Calculated properties

Hg2AsBr (R3m) by PBE+D3(BJ) → mean density of states in a window of roughly ±0.2 eV centred on EF 0.144 states/eV per atom, elastic stiffness c11 47.31 GPa, elastic stiffness c12 45.41 GPa, elastic stiffness c13 13.12 GPa, elastic stiffness c33 39.25 GPa, elastic stiffness c44 -0.55 GPa
TaVO4 (Cmmm) by BLYP → mean density of states in a window of roughly ±0.2 eV centred on EF 0.504 states/eV per atom, spin polarization near the Fermi level 94.04 %, maximum spin magnetic moment on a single atom 1.743 μB
BiO2 (P42/mnm) by GGA-PBE → mean density of states in a window of roughly ±0.2 eV centred on EF 0.379 states/eV per atom
Pd2SiGe (Pmc21), keeping the Ni2SiGe lattice by GGA-PBEsol → mean density of states in a window of roughly ±0.2 eV centred on EF 0.179 states/eV per atom
δ′-NbN (P63/mmc) by GGA-PBEsol → mean density of states in a window of roughly ±0.2 eV centred on EF 0.208 states/eV per atom, mean magnitude of the group velocity on the Fermi surface 4.528 10⁵ m/s
PtGe4STe4 (Cm) by rVV10 (remark: doubtful) → mean density of states in a window of roughly ±0.2 eV centred on EF 0.103 states/eV per atom
NiPt5Ge3Si (Amm2), +1.5% shear deformation between [010] and [100] by GGA-PBEsol → mean density of states in a window of roughly ±0.2 eV centred on EF 0.407 states/eV per atom, elastic strain energy 0.672 meV atom⁻¹, shear stress 0.936 GPa
Mn2IrFe (Fm-3m), uniaxially strained by +0.5% along [001] by GGA-PBEsol → mean density of states in a window of roughly ±0.2 eV centred on EF 0.955 states/eV per atom, mean magnitude of the group velocity on the Fermi surface 2.952 10⁵ m/s, spin polarization near the Fermi level 80.73 %, maximum spin magnetic moment on a single atom 2.693 μB